Zr-Ni compound Zr$_3$Ni in Pnma, (100) face, no spin by r²SCAN -> E$_{surf}$ 1.79 J/m^2
Ag16PbMg7Ge8Se32 in P-4 by HSE06 -> volume 26.4 Å3/atom
scandium tantalum carbide (ScTa$_4$C$_5$) in I4/m by r²SCAN -> bulk modulus B 307 GPa
SrLaScHfO$_6$ in Pc by r²SCAN -> G 89 GPa, tensile modulus 226 GPa
Zn4Sb2Te3 in P-4m2 by r²SCAN+rVV10 -> crystal density 5.50 g/cc, formation energy with respect to competing phases 45 meV/atom, crystal binding energy relative to isolated atoms 2.53 eV per atom
Hf2Zr4Pb2SnC4 in P-6m2 by GGA-PBEsol -> bulk modulus B 123 GPa
Li$_4$Ca$_2$FeSiO$_8$ in P-42m, (001) face, on: anion, u: Fe 1 by r²SCAN+U with 1 eV on Fe -> H adsorption energy at an anion site -1.57 eV
Ca4Bi9CdSbO30 in P3, (0001) surface by r²SCAN+rVV10 -> IE (semilocal DFT) 8.05 eV, electron affinity (semilocal DFT) 6.63 eV
PbTh3O8 in I-43m by r²SCAN -> volume 14.4 Å3/atom
Ba$_3$GeO$_5$ in P4/ncc, (111) face by r²SCAN -> E$_{surf}$ 0.81 J/m^2
Ag$_3$In$_2$(PO$_4$)$_3$ in C2/c by r²SCAN+rVV10 -> volume 12.1 Å3/atom
Cr$_3$Si$_5$B in Pmmm by r²SCAN -> magnetic moment 0.00 μB per atom